- Ag1 Al3 As2 Se2 (P-4m2, No. 115): r²SCAN mean atomic volume 23.8 Å³ per atom
- PtSSe (C2/m), +1.2% biaxial strain in the (100) plane: rVV10 (remark: without LO-TO splitting) ω_max(Γ) 303 cm^-1